First-principles data

PBE gives CuGeSc (P-62m, No. 189) a magnetic moment per atom of 0.00 μB/atom.
r2SCAN predicts that CoFe2Rh (Fm-3m, No. 225) has a smallest unscreened plasma frequency for any polarisation direction of 6.46 eV, a largest principal plasma frequency of 6.46 eV, a square root of the Fermi-surface average of v_F² of 5.59 10⁵ m/s, a bulk resistivity times mean free path, ρ_0λ of 8.8 10⁻¹⁶ Ω m², a best-axis resistivity scaling figure of merit ρ_0 × λ of 8.8 10⁻¹⁶ Ω m² and a worst-axis ρλ product of 8.8 10⁻¹⁶ Ω m².